{"compound": "gaseous SF⁺", "system": "triplet, cation of: sulfur monofluoride", "method": "r2SCAN-D4//ωB97X-D3(BJ)", "remark": "the singlet is spin-contaminated, so the true gap is probably about twice this", "ΔE(triplet → singlet) excluding zero-point energy [eV]": 0.39}
{"compound": "gaseous HfMe⁻", "system": "triplet, anion of: methylhafnium", "method": "ωB97M-V//ωB97X-D3(BJ)", "remark": "the singlet is spin-contaminated, so the true gap is probably about twice this; more diffuse functions might bind the anion more; the ion is at best metastable", "ΔE(triplet → singlet) excluding zero-point energy [eV]": 0.20}
{"compound": "gaseous RuH(PF3)⁻", "system": "triplet, anion of: hydrido(trifluorophosphine)ruthenium", "method": "B2GP-PLYP-D3(BJ)//ωB97X-D3(BJ)", "remark": "the singlet is spin-contaminated, so the true gap is probably about twice this", "ΔE(triplet → singlet) excluding zero-point energy [eV]": 0.29}
{"compound": "gaseous RuF2(NH2)⁺", "system": "triplet, cation of: amidodifluororuthenium", "method": "B2GP-PLYP-D3(BJ)//ωB97X-D3(BJ)", "remark": "the singlet is spin-contaminated, so the true gap is probably about twice this; spin-contaminated", "ΔE(triplet → singlet) excluding zero-point energy [eV]": 0.07}
{"compound": "gaseous CrO2Br⁻", "system": "triplet, anion of: bromodioxochromium", "method": "PBE0-D3(BJ)//ωB97X-D3(BJ)", "remark": "the singlet is spin-contaminated, so the true gap is probably about twice this", "ΔE(triplet → singlet) excluding zero-point energy [eV]": 0.36}
{"compound": "gaseous TiBr2", "system": "name: titanium dibromide", "method": "B2GP-PLYP-D3(BJ)//ωB97X-D3(BJ)", "remark": "the singlet is spin-contaminated, so the true gap is probably about twice this", "ΔE(triplet → singlet) excluding zero-point energy [eV]": 0.45}
{"compound": "gaseous BiCl2⁻", "system": "triplet, anion of: bismuth dichloride", "method": "B2GP-PLYP-D3(BJ)//ωB97X-D3(BJ)", "ΔE(triplet → singlet) excluding zero-point energy [eV]": 0.24}
{"compound": "gaseous PdOBr⁺", "system": "triplet, cation of: bromooxopalladium", "method": "ωB97M-V//ωB97X-D3(BJ)", "remark": "the singlet is spin-contaminated, so the true gap may differ much; a ground state's spin is unsure; spin-contaminated", "ΔE(triplet → singlet) excluding zero-point energy [eV]": 0.33}
{"compound": "gaseous NbF2⁻", "system": "triplet, anion of: niobium difluoride", "method": "B2GP-PLYP-D3(BJ)//ωB97X-D3(BJ)", "remark": "the singlet is spin-contaminated, so the true gap is probably about twice this", "ΔE(triplet → singlet) excluding zero-point energy [eV]": 0.23}
{"compound": "gaseous HfCl(NH3)⁻", "system": "triplet, anion of: amminechlorohafnium", "method": "ωB97M-V//ωB97X-D3(BJ)", "remark": "the singlet is spin-contaminated, so the true gap is probably about twice this; a ground state's spin is unsure; more diffuse functions might bind the anion more", "ΔE(triplet → singlet) excluding zero-point energy [eV]": 0.02}
{"compound": "gaseous ZrF⁺", "system": "triplet, cation of: zirconium monofluoride", "method": "PBE0-D3(BJ)//ωB97X-D3(BJ)", "remark": "the singlet is spin-contaminated, so the true gap is probably about twice this", "ΔE(triplet → singlet) excluding zero-point energy [eV]": 0.22}
{"compound": "gaseous OsH⁻", "system": "triplet, anion of: osmium monohydride", "method": "r2SCAN-D4//ωB97X-D3(BJ)", "remark": "the singlet is spin-contaminated, so the true gap is probably about twice this; a ground state's spin is unsure", "ΔE(triplet → singlet) excluding zero-point energy [eV]": 0.27}